[r2SCAN+D3(BJ)] Zr4NbPd3 (P4/mmm), (110) surface, film thickness 9.6 Å: calculated band gap = 0.00 eV
[HSE06] Y2Pt3CuGe4 (C222): density of states within about 0.4 eV of the Fermi level = 0.323 states/eV per atom
[PBEsol+DMFT] VSn3S4Te4 (P3m1), P at the S position (site 4 of 4), 1 in every 12 substituted (remark: doubtful: the cells may differ in a second way, such as a distortion that only some of them made, so their differences needn't come from the stated change): largest lasting moment of a d shell in the paramagnet = 1.243 μB, largest instantaneous moment of a d shell = 2.171 μB
[r2SCAN] Mn2Cr3FeO8 (R-3m), neutral O vacancy (next to 3 Cr and 1 Mn), 28-atom cell: calculated widest gap near the Fermi level = 0.560 eV, calculated gap between filled and empty levels = 0.411 eV
[HSE06] In6Ga2NAs7 (P1) (remark: doubtful: the gap is so narrow that the bands may be crossed or inverted): calculated band gap = 0.10 eV
[r2SCAN] Rh4InSn6 (I-42m), (001) surface, film thickness 4.8 Å: work function = 4.67 eV
[MACE-MPA-0 (machine-learned potential)] LaY3Sb3Bi (Immm): energy of formation = -1.12 eV per atom
[PBEsol] LuPdAs (P31m), Au at the Pd position, 1 in every 9 substituted: substitution energy = 1.06 eV
[r2SCAN+D3(BJ)] ordered Hf0.5Zr1.5SnS2Se4 (Cm): energy of formation = -1.26 eV per atom
[PBEsol] Co4In3Sn4Pb (Amm2): volume = 18.1 Å³ per atom
[PBEsol] hexagonal CsVCl3 (P63/mmc), (11-20) surface, 10.8 Å film (remark: not the ground state): ionization potential = 2.81 eV
[r2SCAN] ordered InAs0.125P0.25Sb0.625 (Cm): energy of mixing from In8P3Sb5 and In8As3Sb5 in the Cm structure = 0.167 meV/atom
[SOGGA] V6IrAu (Pm-3): volume = 13.4 Å³ per atom
[PBEsol] TiPt8 (I4/mmm), (100) surface, 4.1 Å film: surface energy = 2.58 J/m²
[r2SCAN] Heusler-type trimanganese silicide, Ir at the Mn position (next to 8 Mn), x_Ir = 8.33%: density of states within about 0.4 eV of the Fermi level = 0.644 states/eV per atom, spin polarisation near the Fermi level = 8.89 %, net spin moment of the cell = 29.47 μB, largest spin moment on one atom = 3.271 μB
[HISS] Hf3RhPd2Al3, (10-10) thin film, ~12 Å thick, indexed on the ordered crystal's axes, outermost Pd replaced by Pt: calculated band gap = 0.00 eV
[LDA] Ca3In4Ge2 (P31m), neutral interstitial Ge, 27-atom supercell: density of states within about 0.4 eV of the Fermi level = 0.373 states/eV per atom
[HSE06] BaCo2Ge2 (I4/mmm), (100) surface, film thickness 5.9 Å: density of states within about 0.2 eV of the Fermi level = 0.217 states/eV per atom
[PBEsol+D3(BJ)] BaH2TeO2F4 (Pmn21), (100) surface, 8.2 Å film: electron affinity = 2.14 eV
[r2SCAN] RhCu2 (P-3m1), Fe at the Rh position, 1 in every 9 substituted (remark: doubtful): spin polarisation near the Fermi level = 4.28 %, net spin moment of the cell = 1.698 μB
[HSE06] Cu2CdGeSTe3 (Cm), (010) surface, film thickness 4.2 Å: calculated band gap = 1.94 eV
[LDA] HfZr2N (Immm): volume = 17.2 Å³ per atom
[r2SCAN] LiSrBO3 (P21/c), Ge substituting for B, 1 in 4: substitution energy = 4.69 eV
[PBEsol] HfTiO (P2/m): density of states within about 0.4 eV of the Fermi level = 0.391 states/eV per atom